Compound; Space group; Case; Method; Result
Co₂FePd; P4/nmm; -; PET-OMat-S (machine-learned potential); lowest optical phonon at the zone centre (negative if imaginary) 86.53 cm⁻¹
Sr₂SnH₈; C2/m; +2% biaxial strain in the (001) plane; DD-r2SCANH; calculated band gap 3.96 eV